[r²SCAN+rVV10//rev-vdW-DF2] the reaction Al(CH3)3* + MoOF4* → Al(CH3)3F* + MoOF3* on Mo(110) (remark: this method puts whole depositions too far uphill): ΔE_rxn (species adsorbed separately) = -0.34 eV
[HSE06 on r²SCAN geometries] amorphous Ga2O3, Ga atom (neighbours O at 1.88, 1.91, 1.97 and 1.98 Å; H at 1.61 Å; nearest metal Ga at 2.83 Å; 1.61 Å from the defect) at an O vacancy holding one H (charge 0; as H on metal; the missing O was bonded to 3 Ga; nearest metals Ga at 1.7 Å, Ga at 1.8 Å, Ga at 2.1 Å, Ga at 3.4 Å and Ga at 3.4 Å) (remark: a learned potential made the glass; this form is never the stable one in HSE06): N_s↑ − N_s↓ in the atom's PAW sphere = 0.025 electrons, on-site p spin magnetisation within the PAW radius = 0.029 electrons, d-orbital spin population in the atom's PAW sphere = 0.007 electrons